Simulation summary

Q: What does one-shot HSE06 on r2SCAN+rVV10 orbitals and geometries give for a slab model of the orthorhombic Pca21 Hf₀.₅Zr₀.₅O₂ (001) surface (free-standing, 6 cation layers) (polarization parallel to c, Hf and Zr on alternate planes, 1×2 cell, 2 × (OH⁻ added at the polarization's positive face, H⁺ added at its negative face), 2 Ga substituting Hf and 1 O vacancy per 53 Å² cell, dopants in the outermost cation layer at the polarization's negative face) (remark: not checked against measurements; includes a lasting rearrangement of the host)?
A: The doping energy per Ga atom, β-Ga₂O₃ source and m-HfO₂ sink is -0.075 eV per Ga.